CHGNet 0.3.0 (machine-learned potential) gives Pt2 Sn3 (space group P21/m) (+3% biaxial strain in (010), no Poisson relaxation) a strain energy Es of 8.997 meV/atom and an average in-plane normal stress (+ tensile, − compressive) of 1.852 GPa. HSE06+BSE predicts that Br3 Cl1 H2 Sc2 (space group P3m1) has a lowest direct exciton binding energy of 0.555 eV, an E_opt (first bright exciton) of 3.301 eV and a n at 589 nm including e–h interaction of 2.483. PET-OMAD-S (machine-learned potential) gives Ba3 Bi4 In2 (space group C2/m) (remark: without LO-TO splitting) an ω_max(Γ) of 126 cm-1. PET-OMat-S (machine-learned potential) gives Al4 S2 Si1 Sn1 (space group I-4) a VRH shear modulus G of 29.66 GPa, an isotropic Young's modulus in the Voigt–Reuss–Hill (VRH) scheme of 75.55 GPa, an elastic tensor component C11 of 81.03 GPa, an elastic tensor component C12 of 46.00 GPa, an elastic tensor component C13 of 40.33 GPa and an elastic tensor component C33 of 85.46 GPa. r2SCAN meta-GGA predicts that FeZn6 (space group Fm-3m) has a cell volume per atom of 14 Å³ per atom. MACE-MPA-0 (machine-learned potential) gives PtCu2Al (space group P4/mmm) a bulk modulus K of 168 GPa. HSE06 hybrid DFT predicts that Ni3 Pd1 (space group I4/mmm) (non-spin-polarized) has a mean density of states in a window of roughly ±0.4 eV centred on EF of 0.983 states/eV per atom and a relative energy E_rel (FM-initialized state taken as zero) of 548.2 meV per Ni atom. DFT (PBEsol) predicts that Ca1 Pt1 Sn1 (space group P213) has an enthalpy of formation of -0.8 eV/atom. r2SCAN meta-GGA predicts that F2 Ga1 H4 Y1 (space group I4/mmm) has a cell volume per atom of 15 Å³ per atom. HSE12s+SOC predicts that infinite-layer SrCuO2 (space group P4/mmm) (under 8 GPa pressure) has a computed band-gap energy of 0.0 eV. In the lab, SrCuO2 (phase not stated) at ambient pressure shows an optical gap of 1.8 eV. r2SCAN meta-GGA gives Zr3Mn2Pd (space group P4/mmm) (remark: doubtful) a lattice constant c of 9.721 Å. DFT (PBEsol) gives TaIr (space group Pnma) (on the lattice of TaCo) a mean density of states in a window of roughly ±0.2 eV centred on EF of 0.476 states/eV per atom. DFT-LDA gives Ge2Sb4SeTe7 (space group Pm) a computed lowest direct band-gap energy E_dir of 0.280 eV. DFT (PBEsol) gives Cd2 Pb1 Se2 Te1 (space group P3m1) (in the unit cell of Cd2HgSe2Te) a strong-absorption onset (α = 10 μm⁻¹) of 1.716 eV, a 589 nm reflectivity of 30.70 %, a refractive index at a wavelength of 589 nm of 3.278, an absorption index k at 589 nm of 0.787, a refractive index at a wavelength of 193 nm of 1.498 and an absorption index k at 193 nm of 1.938. DFT (PBEsol) gives Ti4 W5 (space group P-3m1) ((10-10)-plane biaxial strain: -1%) a cell volume per atom of 15 Å³ per atom. N12 predicts that Co5 In2 Ni1 (space group R3m) ((10-10)-plane biaxial strain: +2%) has a mean density of states in a window of roughly ±0.2 eV centred on EF of 1.127 states/eV per atom, a spin polarisation near the Fermi level of -66.08 % and a largest local spin magnetic moment μ_spin of 1.735 μ_B.